First-principles data

[GGA-PBEsol] Cs₂Li₄Br₅Cl (I4̄2m), +3.6% shear strain between [100] and [001]: theoretical E_gap = 4.60 eV
[evGW0@r2SCAN] MgCO3 (P321), +1% uniaxial strain along [0001]: theoretical E_gap = 8.89 eV
[HSE] Ti2CuZn (I4/mmm): theoretical E_gap = 0.00 eV
[GGA-PBEsol] Ti₂NbV₂Fe (C2/m), -4.5% biaxial strain in the (100) plane: theoretical E_gap = 0.00 eV
[HSE] Cu2AlBSe4 (I-4): theoretical E_gap = 2.65 eV
[optB88-vdW] ZrZn₂Si (P4/mmm): theoretical E_gap = 0.00 eV
[DD-r2SCANH] CdPbS₂ (R3m), on the lattice of CdHgS2: theoretical E_gap = 1.75 eV
[GW (G0W0 from r2SCAN)] Cs₄HgP₂ (R3̄m): theoretical E_gap = 1.59 eV